Simulation summary

Ruddlesden–Popper (RP) compound Ca4Ti3O10, pseudomorphic (001) layer, equibiaxial strain 0%, crystal symmetry P21/c
functional: DFT (PBEsol)
remark: not checked against measurements; the Ruddlesden-Popper cell can't hold tilts that may lower it
minimum Γ-point optical phonon wavenumber (34-atom cell, without LO/TO splitting): 55 1/cm
frequency of the highest zone-center optical mode (34 atoms per cell, no LO/TO splitting): 794 1/cm